First-principles data

Task: estimate the r2SCAN meta-GGA result for a (010) slab of Pd-Au-In compound Pd2Au3In8 (space group Cmmm) (13.0 Å slab).
Answer: average nearest-neighbor distance ⟨dNN⟩ 2.742 Å, separation of the film's two opposite outermost atomic planes 12.19 Å and shortest interatomic distance 2.586 Å

Q: What does DFT (PBEsol) give for BaRu2Ge2 (space group Fddd)?
A: The atomic volume is 21.0 Å³/atom.

Q: What does r2SCAN meta-GGA give for a (110) slab of Zr-Sn compound Zr2Sn (space group I4/mmm) (13.1 Å slab)?
A: The work function is 4.14 eV.

Q: What does HSEsol+SOC give for the (001) LaAsP surface (space group P2_1/c) (10.1 Å slab)?
A: The calculated direct band gap is 0.952 eV.

Task: estimate the r2SCAN+D3(BJ) result for a (100) slab of BeAg2SnS4 (beryllium silver tin sulfide) (space group I-4) (11.3 Å slab).
Answer: calculated band-gap energy 1.83 eV

Q: What does DFT-LDA give for the (001) surface of ScGe3 (space group Cmcm) (7.6 Å film) (remark: doubtful: it includes the strain energy of another functional's geometry)?
A: The surface energy is 1.24 J/m^2.

Task: estimate the DFT (PBEsol) result for a neutral Rh vacancy (5-fold site) in ZrRh6Ge4 (space group P-6m2) (33-atom cell, from the pure elements).
Answer: energy of formation 1.55 eV

Q: What does DFT (PBEsol) give for the (001) surface of Au2Ag3 (space group Immm) (14.3 Å film)?
A: The surface energy is 1.12 J/m^2.

Task: estimate the r2SCAN+rVV10 result for the Li_{Sn} defect in 1T-SnSe2 (sublattice concentration 1/9).
Answer: energy of substitution 1.76 eV

Task: estimate the SG4 result for the neutral Y_{i} defect in Y2TeSe (space group P6_3/mmc) (simulation box of 32 atoms).
Answer: electronic DOS in a window of about ±0.4 eV centered on the Fermi energy 0.524 states/eV per atom

Task: estimate the HSE06 hybrid DFT result for a thin (100)-oriented layer of Mn2ZrGe2 (manganese zirconium germanide) (about 8 Å thick, orientation given in the ordered crystal's axes, with iron in place of the outermost manganese) (remark: doubtful).
Answer: work function 4.42 eV

Q: What does r2SCAN+D3(BJ) give for a two-dimensional structure of Cu2Bi2O2SSe (space group P4mm) (1-layer slab)?
A: The average nearest-neighbor distance ⟨dNN⟩ is 2.314 Å, the separation of the outermost nuclei along the surface normal is 6.853 Å and the lattice parameter a is 3.923 Å.

Task: estimate the DFT (PBEsol) result for a (110) slab of Hf-Co-Zn compound Hf5Co4Zn (space group P4/mmm) (8.9 Å slab).
Answer: average nearest-neighbor distance ⟨dNN⟩ 2.572 Å, separation of the film's two opposite outermost atomic planes 6.872 Å and shortest interatomic distance 2.470 Å

Q: What does HSE06 hybrid DFT give for W5Mo (space group C2/m)?
A: The calculated band-gap energy is 0.00 eV.

Task: estimate the r2SCAN meta-GGA result for Y4Al3Zn3 (space group Amm2).
Answer: calculated band-gap energy 0.00 eV

Q: What does HSE06 hybrid DFT give for the neutral Zn_{i} defect in Ca-Mg-Zn compound Ca5MgZn2 (space group Fmmm) (simulation box of 32 atoms)?
A: The electronic DOS in a window of about ±0.4 eV centered on the Fermi energy is 0.727 states/eV per atom.

Task: estimate the r2SCAN meta-GGA result for the Ag_{Hg} defect in CdHgZn2Se4 (cadmium mercury zinc selenide) (space group Pm) (sublattice concentration 1/4).
Answer: lattice parameter a 6.933 Å, unit-cell parameter b 4.119 Å, cell parameter along the c axis 7.165 Å, mean dopant–neighbour distance over the 4 closest atoms 2.593 Å and volume change per atom -0.970 %

Task: estimate the r2SCAN meta-GGA result for the (110) C49 TiSi2 surface (6.8 Å slab).
Answer: surface energy 2.01 J/m^2

Task: estimate the DFT-LDA result for TaMoO4 (tantalum molybdenum oxide) (space group I4_1md).
Answer: calculated band-gap energy 0.00 eV

Task: estimate the r2SCAN meta-GGA result for a (10-11) slab of HfCo6Si6 (hafnium cobalt silicide) (space group P6/mmm) (7.3 Å slab).
Answer: surface energy 2.18 J/m^2

Task: estimate the DFT (PBEsol) result for the neutral Mn_{Al} defect (site 2 of 2) in Mn-Fe-Rh-Al compound MnFeRh4Al2 (space group P4/mmm) (simulation box of 32 atoms).
Answer: avg. 1NN radial relaxation around the defect (+ outward, − inward) 0.006 Å and maximum atomic displacement in the host lattice 0.006 Å

Q: What does DFT (PBEsol) give for the neutral Nb_{Ni} defect in Nb-Rh-Ni compound Nb6RhNi (space group Pm-3) (simulation box of 32 atoms)?
A: The electronic DOS in a window of about ±0.4 eV centered on the Fermi energy is 0.964 states/eV per atom.

Task: estimate the HSE06 hybrid DFT result for the (110) surface of Zr3Ag5 (space group P4/mmm) (9.4 Å film).
Answer: electronic DOS in a window of about ±0.2 eV centered on the Fermi energy 0.449 states/eV per atom

Task: estimate the r2SCAN meta-GGA result for a (11-20) slab of Sr-Pd-Ga compound SrPdGa2 (space group R-3m) (8.6 Å slab).
Answer: surface energy 0.91 J/m^2